First-principles data

Task: estimate the DFT-r2SCAN result for a Ga atom (bonded to 5 O; 3.76 Å from the defect) at interstitial H (charge -1; as a hydroxyl; nearest metals Zn at 2.4 Å, Zn at 2.6 Å, Ga at 2.7 Å, In at 2.7 Å and In at 3.0 Å) in amorphous indium gallium zinc oxide with an atomic ratio of In:Ga:Zn = 3:2:1 (remark: not checked against measurements; a learned potential made the glass; metals trap two of the electrons, and in HSE06 such forms are almost never as stable as charge +1; includes a lasting rearrangement of the glass; without the cell's charged background, about 0.2 eV higher per unit of positive charge; with the core hole its sign may differ).
Answer: initial-state Ga 1s binding-energy shift (relative to its element's mean in the defect-free film) 0.14 eV and initial-state Ga 1s binding-energy shift (relative to the same atom without the defect) -0.06 eV

Task: estimate the transition-state theory with Eckart tunneling on r²SCAN-D4//ωB97X-D3(BJ) result for the gas-phase reaction Ti(N(CH₃)₂)4 + SiH(CH₃)₃ → TiH(N(CH₃)₂)3 + Si(CH₃)₃(N(CH₃)₂) (remark: not checked against measurements; a lower saddle may exist).
Answer: log10 of the rate constant in cm³ molecule⁻¹ s⁻¹ (100 °C, high-pressure limit) -27.6, log10 of the rate constant in cm³ molecule⁻¹ s⁻¹ (200 °C, high-pressure limit) -25.3, log10 of the rate constant in cm³ molecule⁻¹ s⁻¹ (300 °C, high-pressure limit) -23.8 and log10 of the rate constant in cm³ molecule⁻¹ s⁻¹ (400 °C, high-pressure limit) -22.7

Task: estimate the HISS result for a •In≡P2O dangling bond with an added F, near the HfO₂/InP(001) interface with In termination (interface 2: InP(001)/HfO₂, lower InP face, cation termination, 1.0 Å into InP) (remark: one site in one model; one charge is only metastable; a lower structure may be missing; the passivant also bonds to other atoms; the passivant doesn't stay bonded at the defect; the defect moves or rebonds away from this site; its depth differs with its charge; the same calculation in HSE06 missed its lab check).
Answer: transition level above valence band of InP (+2/+1) 2.51 eV

Task: estimate the r²SCAN+rVV10 result for an adsorbed Sn monomer at a type-B step (triangular microfacet) on Rh(111) (remark: the slab's magnetism may be an artefact).
Answer: energy at the step's foot relative to the terrace -0.788 eV

Task: estimate the rev-vdW-DF2 result for AlH(CH3)2 adsorbed on Al-terminated γ-TiAl(110) precovered with 10.2 CH3 per nm² (1.37 nm² cell) (remark: this method missed its lab check on clean surfaces; the surface itself rearranges; an adsorbed state may be short-lived; it may split as it lands; the layer has a lower arrangement that the search missed; may include a further rebuilding of the surface).
Answer: adsorption energy (negative if bound) -0.51 eV

Task: estimate the rev-vdW-DF2 result for the reaction HCOOH* → HCOO* + H* on Ir(111) precovered with 2.9 PF3 per nm² (1.03 nm² cell) (remark: this method missed its lab check on clean surfaces' barriers).
Answer: activation barrier from the adsorbed reactant 0.40 eV, reverse activation barrier from the separately adsorbed products 0.95 eV and energy of the transition state less that on the clean surface, both relative to the gas -0.01 eV

Q: What does DFT (LDA) give for polar orthorhombic (Pca21) ZrO2 with La on 6.25% of the cation sites and Mo on 3.12% of the cation sites (stress-free, one quasi-random Zr29La2MoO64 cell, uniform polarization reversal through the tetragonal structure) (remark: not checked against measurements)?
A: The switching barrier is 28.8 meV per formula unit, the energy of the reversed state relative to the start, with the dopants left in place is -10.6 meV per formula unit and the spontaneous polarization (half the charge switched along c) is 53.5 μC/cm².

Task: estimate the PBE0-D3(BJ)/SMD//B3LYP-D4 result for aqueous Si–O cleavage of Si(OH)₃-OH by the H₃PO₄/H₃O⁺ pair (extra explicit H2O: 3, etchant: 1 mol/L, preassociated, mechanism: associative) (remark: this method missed its lab check).
Answer: Gibbs energy barrier at 25 °C (largest rise from the reactants or any minimum reached first) 55.8 kJ/mol and log10 of the Eyring rate per bond in s⁻¹ (25 °C, 1 mol/L of preassociated etchant) 3.0

Q: What does DFT-HSE06 give for a Ge dangling bond (backed by three Ge) near the interface of GeO2 on Ge(001) (1.5 Å into the Ge from interface 2, total charge 0, reaction: Ge• + HF → Ge-F + H) (remark: one path at one site in one model; not checked against measurements)?
A: The reaction energy from separated reactants to separated products is 1.83 eV.

Q: What does RPBE//rev-vdW-DF2 give for the reaction Ni(dmap)2* → Ni(CH3N(CH3)CHCH(CH3)O)(dmap)* + H* on Ni/Si-terminated NiSi(111) precovered with 3.9 CH3 per nm² (1.54 nm² cell, dmap: 1-dimethylamino-2-propoxide) (remark: the layer rearranges into a higher form than its reference, and a lower one may exist; the clean surface was searched harder than the layer)?
A: The energy of the transition state less that on the clean surface, both relative to the gas is 2.39 eV.

Task: estimate the r²SCAN+rVV10 result for an O atom (in C4H10AlO; bonded to C and Al, and to Pt of the surface) of the adsorbed product of the step AlMe2(OiPr) → AlMe(OiPr)* + Me* on bare Pt(111) (coverage 0.94 per nm²) (remark: the program warned about the relaxation's electronic state; the product may have lower forms).
Answer: bond length O-C 1.44 Å, bond length O-Al 1.79 Å, bond length O-Pt (to the surface) 2.21 Å and height above the adsorbate-free surface's top heavy atom 2.3 Å

Q: What does ωB97M-V//ωB97X-D3(BJ) give for the protolysis reaction Rh(CH₂CHCH₂)(CO)₂(g) + CH₃C(O)OH(g) → Rh(CH₃C(O)O)(CO)₂(g) + CH₃CHCH₂(g) (remark: this method missed its lab check on activation energies; part of the path wasn't followed, so the barrier may be higher)?
A: The activation enthalpy at 298 K (from separated reactants, singlet path) is 67.6 kJ/mol.

Task: estimate the DFT-r2SCAN result for a free-standing 1.91 nm thick (10-10) film of Re (space group P63/mmc) (16 atomic layers, both faces Re-terminated and cut 0.80 Å above the next layer) (remark: not checked against measurements).
Answer: excess energy over the bulk crystal (0 K) 0.296 eV/atom and excess energy per nominal surface area (0 K) 3.08 J/m²

Task: estimate the DFT-HSE06 result for the Cu_Y defect in cubic yttria (space group Ia3̄, cubic) (charge -1, spin 1/2, on the Y site with 6 O at a mean 2.28 Å, about C1 symmetry, nucleus: Cu with 4 O at 1.96 to 2.13 Å, part of the defect and with the most spin) (remark: transition-metal guests' couplings missed their lab check; the orbital term is left out, and may be large).
Answer: axial ⁶³Cu hyperfine coupling b (A∥ = a + 2b) -276 MHz

Q: What does optB88-vdW//rev-vdW-DF2 give for the reaction SiH4* → SiH3* + H* on Ni-terminated δ-Ni2Si(100) (axes b < a < c) precovered with 13.4 Si per nm² (1.05 nm² cell) (remark: not checked against measurements; the surface itself rearranges)?
A: The reaction energy (each species adsorbed separately) is -1.16 eV.

Task: estimate the DFT-HSE06 result for the S_O defect in monoclinic zirconium dioxide (space group P2₁/c, monoclinic) (charge +1, spin 1/2, on the O site with 3 Zr at a mean 2.09 Å, about C1 symmetry, nucleus: S with 2 O at 2.34 to 2.60 Å and 4 Zr at 2.45 to 2.94 Å, part of the defect and with the most spin) (remark: this charge is never the stable one; the isotropic part lacks core polarization).
Answer: isotropic ³³S hyperfine coupling a 28.0 MHz and axial ³³S hyperfine coupling b (A∥ = a + 2b) 58.7 MHz

Q: What does DFT-r2SCAN give for the Ir interstitial defect in hydrogenated amorphous silicon nitride with excess Si (SiN:H, 13 at.% H) (total cell charge 0, mean over cells of the lowest-energy site) (remark: the glass is a bond-switching model; an electronic state is unsure)?
A: The net spin moment is 1 μB.

Q: What does PBEsol on HSE06 geometries give for Mg on B's site next to a vacancy of N in h-BN (space group P63/mmc) (at the measured lattice, charge +1, spin 1/2, about Cs symmetry, nucleus: B with 3 N at 1.44 to 1.45 Å, 3.78 Å from the atom with the most spin, mean of 2 alike)?
A: The isotropic ¹¹B hyperfine coupling a is 3.61 MHz, the axial ¹¹B hyperfine coupling b (A∥ = a + 2b) is 0.83 MHz, the quadrupole coupling eQVzz/h of ¹¹B is 3.45 MHz and the net spin on the atom (in its Voronoi cell) is 0.004 electrons.

Task: estimate the r²SCAN molecular dynamics result for the recoil ejection of F from the surface of F-modified W(110) (14.2 F nm⁻² added to the bare surface) (PKA: outermost F with 2 F–W bonds to the surface, E_PKA = 5.66 eV, direction: outward normal, cell: 0.85 nm², temperature: 0 K, one trajectory).
Answer: gain in potential energy (at 7.38 fs) 1.22 eV, gain in potential energy (at 16.2 fs) 2.82 eV, gain in potential energy (at 25.38 fs) 3.79 eV, gain in potential energy (at 39.2 fs) 4.39 eV and gain in potential energy (at 55.61 fs) 4.58 eV

Task: estimate the r²SCAN+rVV10 result for the reaction O-Si(OEt)3* + H2O → O-Si(OH)(OEt)2* + EtOH (co-reactant's ligand exchange; following O-H* + Si(OEt)4 → O-Si(OEt)3* + EtOH; the grafted Si is bonded to two O of the surface) on hydroxylated (1̄11) surface of monoclinic HfO₂, bearing 2.3 terminal and 2.3 bridging OH groups per square nanometre (periodic surface cell, 1.31 nm²).
Answer: Bader charge of the reacting Hf atom at the transition state 2.75 e, Bader charge of the reacting Si atom at the transition state 3.31 e and Bader charge of the reacting H atom at the transition state 0.64 e

Task: estimate the DFT-HSE06 result for the Wᵢ defect in rhombohedral LAO (space group R3̄c, rhombohedral) (chemical potentials referenced to the elemental phases) (remark: a lower state may be missing; the guest may have taken a host atom's site; a hybrid suits this metal reservoir poorly; not checked against measurements).
Answer: formation energy with Fermi level in mid gap 9.08 eV, most stable charge with Fermi level in mid gap 5 e, formation energy with Fermi level at valence band top (charge +5) -4.62 eV and formation energy with Fermi level at valence band top (charge +4) -1.84 eV

Task: estimate the r²SCAN-D4//ωB97X-D3(BJ) result for the gas-phase dissociation Mo(vtms)(CO)5 → Mo(CO)5 + SiMe3(vinyl) (vtms: vinyltrimethylsilane) (remark: not checked against measurements).
Answer: bond dissociation energy at 0 K 1.24 eV

Task: estimate the RPBE ΔSCF on r²SCAN+rVV10 geometries result for a Cl atom (bonded to W, and to Al of the surface; Cl-W 2.72 Å, Cl-surface Al 2.27 Å) of intact adsorbed WOCl4 on pristine NiAl (110) facet (areal coverage of 1.08 per square nanometer) (remark: not checked against measurements; partly dissociated, with a bond stretched by over 18%).
Answer: core-level Cl 2p3/2 binding-energy shift (relative to Cl bonded to W in gaseous WOCl4, after adding the adsorbate-free surface's work function) -2.90 eV

Q: What does DFT-r2SCAN give for the B_Si-C_Si complex in 3C-silicon carbide (3C polytype, charge 0, Cs symmetry, local vibrational mode: the 5th highest of 6, in a phonon gap)?
A: The share of the mode's kinetic energy (on a C 1.68 Å from the defect's C, the higher in share of 2 such) is 0.36, the share of the mode's kinetic energy (on a C 1.68 Å from the defect's C, the lower in share of 2 such) is 0.18, the share of the mode's kinetic energy (on the defect's C) is 0.14, the share of the mode's kinetic energy (on a C 1.65 Å from the defect's B, the higher in share of 2 such) is 0.04, the share of the mode's kinetic energy (on a C 1.65 Å from the defect's B, the lower in share of 2 such) is 0.03 and the share of the mode's kinetic energy (on a C 1.69 Å from the defect's C) is 0.02.

Task: estimate the DFT-PBEsol result for Mn diffusion along the coincidence interface of Ru(0001) with β-Si3N4(0001) (25:3 heterointerface supercell, azimuthal angle 30°, misfit strain of 2.6% and 2.6% accommodated in Si₃N₄) (remark: the same calculation in r2SCAN missed its lab check; an idealized interface).
Answer: activation energy including any defect formation (along [2-1-10]) 3.03 eV, activation energy including any defect formation (along [01-10]) 3.03 eV, activation energy in the easiest direction minus the bulk's -2.23 eV and activation energy in the easiest direction minus the bulk's, plus the segregation energy -2.58 eV

Q: What does binary-encounter-Bethe (BEB) theory on G0W0 levels//ωB97X-D3(BJ) give for gaseous GeH2(NH2) (name: amidodihydridogermanium) (remark: not checked against measurements)?
A: The total electron-impact ionization cross section at 50 eV is 7.39 Å², the total electron-impact ionization cross section at 70 eV is 7.51 Å², the total electron-impact ionization cross section at 100 eV is 7.07 Å², the total electron-impact ionization cross section at 200 eV is 5.35 Å², the total electron-impact ionization cross section at 500 eV is 3.03 Å² and the total electron-impact ionization cross section at 1000 eV is 1.81 Å².

Task: estimate the harmonic transition-state theory on optB88-vdW//rev-vdW-DF2 result for the reaction Hf(NH2)Cp2Cl2* → HfCp2Cl2* + NH2* on Hf/N-terminated HfN(100) (remark: the same calculation in rev-vdW-DF2 missed its lab check on barriers).
Answer: log10 of the backward rate constant in s⁻¹ (300 °C, per site at unit coverages) 8.0

Task: estimate the PBE0-D3(BJ)//ωB97X-D3(BJ) result for the ligand-exchange pathway from Sn(CH₃)₄ + AlCl₃ to Sn(CH₃)₃Cl + Al(CH₃)Cl₂ in the gas phase (remark: not checked against measurements).
Answer: reaction enthalpy at 298 K 5.5 kJ/mol

Task: estimate the r²SCAN on HSE06 geometries result for the Li_Zn-Fᵢ complex in IGZO (space group P2/m, monoclinic) (Ga and Zn ordered in rows, charge +1, spin 3/2, about C1 symmetry, nucleus: O with 2 Ga at 1.85 to 2.10 Å, 3.9 Å from the atom with the most spin) (remark: in a test radical the isotropic part was over 25% off the all-electron value).
Answer: isotropic ¹⁷O hyperfine coupling a -24.5 MHz and axial ¹⁷O hyperfine coupling b (A∥ = a + 2b) -27.4 MHz

Q: What does B3LYP-D4/C-PCM with no outer waters give for [Zr(P₂O₇)(H₂O)₆] in water (square antiprismatic, singlet, ligand bound by 2 phosphoryl O; ligand, in any protonation state: pyrophosphate)?
A: The highest harmonic wavenumber is 3824 cm-1.

Q: What does DFT-HSE06 give for interstitial H near the interface of nitrided SiO2 on Si(110) (distance to interface 2 = 5.1 Å, in a-SiO₂, CN(O) = 1 at q = +1, CN(Si) = 1 at q = -1) (remark: one site in one model; its depth differs with its charge; this method missed its lab check)?
A: The transition level above valence band of Si (+1/-1) is 0.78 eV, the transition level below conduction band of Si (+1/-1) is 0.34 eV, the transition level above valence band of amorphous SiO2 (+1/-1) is 4.35 eV and the transition level below conduction band of amorphous SiO2 (+1/-1) is 3.12 eV.

Task: estimate the rev-vdW-DF2 result for the band of the Si-O stretch of OH bonded to Si (mixed with the bend of OH bonded to Si; motion of the slab's own bonds; the higher in wavenumber of 2 such; 4 modes per cell) at the reacting site after the step O-H* + Si(nPr)(OMe)3 → O-Si(nPr)(OMe)2* + MeOH on alpha-cristobalite SiO₂ (101) surface carrying 4.9 × 10¹⁴ single silanols/cm² (supercell cross-section 1.6 nm²) (remark: such values missed their lab check in r2SCAN+rVV10; the product may have lower forms).
Answer: harmonic wavenumber (intensity-weighted mean) 943 cm-1